Simulation summary

LiGeSiN₃ in Cc was studied in r2SCAN+rVV10, where its net magnetic moment equals 0.00 μB per atom.
Ni₂RuWRe₂O₁₁F in P-1 was studied in r²SCAN, where its shear modulus equals 97 GPa and its Young's modulus equals 249 GPa.
Within PBEsol, V₁₂ReOs₃ intermetallic in Pm-3m is found to have a bulk modulus of 264 GPa.
Within r²SCAN, barium zinc oxide (Ba₄ZnO) in P4/nmm is found to have a density of 4.59 g/cm³, an energy above competing phases of 73 meV/atom, a cohesive energy of 3.01 eV/atom and a states at Fermi level of 0.76 per eV per atom.
Mg4TiNbRh4 in Cmmm was studied in r²SCAN, where its net magnetic moment equals 0.00 μB per atom.
Within r2SCAN+U, the (20-21) surface plane of potassium nickel titanium oxide (K₂Ni₂Ti₂O₇) in P-31m (remark: perhaps lowered by a distortion) is found to have a surface energy of 0.67 J/m².
Y₄Ir₃ intermetallic in I-43d was studied in r²SCAN, where its density equals 9.87 g/cm³, its energy above competing phases equals 84 meV/atom, its cohesive energy equals 6.18 eV/atom and its states at Fermi level equals 0.46 per eV per atom.
The (01-11) surface plane of Ti(PO₃NH₃)(PO₄) in P3 was studied in r2SCAN+D4, where its surface energy equals 0.75 J/m².
Hf₉PdZn₃Pb intermetallic in Cmcm was studied in r²SCAN, where its net magnetic moment equals 0.00 μB per atom.
When ZrS2 (P-3m1) is measured, the density is 3.87 g/cm³ (C6 (CdI2 type), 298 K). Within r2SCAN+D4, 1T-zirconium(IV) sulfide in P-3m1 is found to have a density of 3.71 g/cm³ and an energy above competing phases of -57 meV/atom.
(CO₂)(TeF₆) in P-1 was studied in DD-r2SCANH with spin-orbit coupling, where its calculated band gap equals 9.22 eV.
Within r²SCAN, the (110) surface plane of Ni₅Pd₂ intermetallic in Ibam is found to have an adsorption energy of whole H2O in r2SCAN of -0.57 eV.
A Cuᵢ center in Hg₂GeTe₃Se in P-4 was studied in r²SCAN (remark: in a cell of 28 atoms, may include the filling of a band), where its binding energy of one added Cu atom equals -0.33 eV.
Within HSE06, cesium yttrium copper selenide (CsY₂CuSe₄) in Cmcm is found to have a volume of 27.5 Å³ per atom.
the distorted rutile molybdenum(IV) oxide(10-1) surface was studied in RPBE (remark: on (10−1), next to Mo and O), where its barrier to splitting gaseous H2 in RPBE equals 0.57 eV and its transition-state energy for splitting H2 in RPBE equals 0.57 eV.
AlGeAsO6 in Pc was studied in r2SCAN+rVV10, averaged at 300 K, where its mean hole mass equals 2.89 mₑ.
AuGaS2 in Ibam was studied in r2SCAN+rVV10, where its shear modulus equals 18 GPa and its Young's modulus equals 47 GPa.
The (201) surface plane of lithium vanadium oxide (LiV₃O₄) in Cmmm (slab: large) was studied in r²SCAN, where its adsorption energy of H by r2SCAN equals -0.18 eV.
Within r²SCAN, Ti5AlGeSi8 in P-1 is found to have a density of 4.34 g/cm³, an energy above competing phases of 72 meV/atom, a cohesive energy of 5.03 eV/atom and a states at Fermi level of 0.42 per eV per atom.
Zr₁₁Ge₅O₃₂ in P-4 (ion: O, by: vacancy, directions: 1) was studied in a learned potential (on structures that it relaxed and DFT didn't), where its migration barrier for O by vacancies along the easiest path, by a learned potential equals 1.54 eV.
Within derived from r2SCAN+rVV10, and from the RPA on the lowest face (on RPBE's orbitals, with r2SCAN+rVV10's relaxation), rhombohedral BiAlO₃ is found to have a Griffith toughness by the RPA of 0.59 MPa √m.
Within HSE06, a V_O (q = 0) center in thallium yttrium oxide (TlYO₃) in Ibca is found to have a change of the net moment by a vacancy of 0.00 μB.
W14Os3Ir15 in Pm was studied in r²SCAN, where its net magnetic moment equals 0.00 μB per atom.
Within HSE06, dysprosium orthoaluminate (DyAlO₃) in Pnma (remark: 4f levels left out) is found to have a calculated least direct gap of 7.46 eV and a calculated band gap with spin-orbit coupling of 7.40 eV.